First-principles data

* orthorhombic ordered Ge₀.₅Si₀.₅O₂ (Imm2, orthorhombic), at p = 7.5 GPa: GLLB-SC calculated VBM–CBM gap 7.59 eV
* SnZnSSe, 2D slab, +1% in-plane uniaxial strain perpendicular to the shortest lattice vector: PW91 (remark: doubtful) ionisation energy 5.01 eV
* hexagonal ordered Hg₃P₀.₅Sb₀.₅ (P6̄m2, hexagonal): LDA (remark: doubtful: it relaxed to a cell whose proportions differ from the given one's by over 8%) atomic volume 20.4 Å³ per atom
* rhombohedral MgGeN₂ (R3̄m, rhombohedral), -1% equibiaxial strain in (0001): MACE-MPA-0+D3(BJ) (machine-learned potential) atomic volume 9.4 Å³ per atom
* tetragonal ZnGa₆SiN₈ (P4̄2m, tetragonal), strained +2.4% in shear between [110] and [001]: PBEsol strain energy Es 2.986 meV per atom, shear stress 3.584 GPa
* trigonal Ga₂NP (P3m1, trigonal), -3.6% equibiaxial strain in (0001): PBEsol electronic DOS in a window of about ±0.2 eV centered on the Fermi energy 0.093 states/eV per atom, strain energy Es 31.55 meV per atom, ⟨σ∥⟩ (tension positive) -9.422 GPa
* W₃S₄Se₂, 2D slab, strained +4.5% along both in-plane axes: GFN1-xTB (tight binding) strain energy Es 46.88 meV per atom, average in-plane stress σ2D (+ tensile, − compressive) 5.085 N/m
* PbSi3C4 (P3m1), +0.75% uniaxial strain along [11-20]: GW (G0W0 from PBEsol) calculated VBM–CBM gap 0.85 eV
* monoclinic Pd₁₁Ni₂Ga₃Al₂ (C2/m, monoclinic): PBE largest on-site spin moment 0.000 μB
* monoclinic FeAsS (P2₁/c, monoclinic), -2% equibiaxial strain in (100): PBE (remark: doubtful: the k-points may have missed a band edge, or a crossing of bands) hole eff. mass (directional harmonic avg.) 0.921 m₀
* AgBiPCl, sheet, +1% biaxial strain in its plane: r²SCAN (remark: doubtful) ionisation energy 4.15 eV
* tetragonal Sr₂RuHfO₆ (I4/m, tetragonal): LDA formation energy per atom -3.02 eV atom⁻¹
* cubic ordered Mg₀.₅Zn₀.₅In₂O₄ (F4̄3m, cubic): PBE+D3(BJ) (remark: doubtful) hole eff. mass (directional harmonic avg.) 1.674 m₀
* hexagonal YLuRu₆C₄ (P6/mmm, hexagonal), +1.5% equibiaxial strain in (0001): PBEsol electronic DOS in a window of about ±0.4 eV centered on the Fermi energy 0.466 states/eV per atom, strain energy Es 7.747 meV per atom, ⟨σ∥⟩ (tension positive) 7.129 GPa
* monoclinic ordered MoS₀.₂₅Se₁.₇₅ (Pm, monoclinic), uniaxially strained by -1.2% along [100]: r2SCAN+rVV10 calculated lowest direct band-gap energy E_dir 1.164 eV
* monoclinic Se (C2/m, monoclinic): PBE+D3(BJ) average Fermi velocity 5.740 10⁵ m/s